Simulation summary

Q: What does PBE give for HfZrO₄ in P-4m2 ([001] axis strained uniaxially by -1.5%) (remark: without LO-TO splitting)?
A: The highest zone-center phonon is 646 cm⁻¹.

Task: estimate the PBE result for Li7Cu2N3 in R-3m (remark: without LO-TO splitting).
Answer: highest zone-center phonon 791 cm⁻¹